Computed values

PBEsol run on scandium trialuminide (Al3Sc) (Pm-3m, #221), silver atoms randomly occupying aluminum lattice sites, 2.9 per 100 lattice sites, or 4% of the Al sites finished: smallest nearest-neighbour separation between silver atoms = 2.92 Å, smallest separation between any silver atom and its nearest scandium neighbour = 2.91 Å, smallest separation between any silver atom and its nearest aluminum neighbour = 2.81 Å, smallest nearest-neighbour separation between scandium atoms = 3.98 Å, smallest separation between any scandium atom and its nearest aluminum neighbour = 2.82 Å, smallest nearest-neighbour separation between aluminum atoms = 2.84 Å